Computed values

Crystal	Symmetry	Case	Functional	Nearest-neighbor As–O distance (3 O atoms) [Å]	Harmonic arsenic–oxygen stretch constant for the 3 closest oxygen atoms [eV/Å²]	Arsenic–oxygen separation for the 4th to 6th closest neighbouring oxygen atoms [Å]	As–O stretching force constant for the 4th to 6th nearest O atoms [eV/Å²]
α-Ga2O3	R-3c	As on Ga's site, charge +2	hybrid DFT (HSE06)	1.81	10.7	1.90	4.1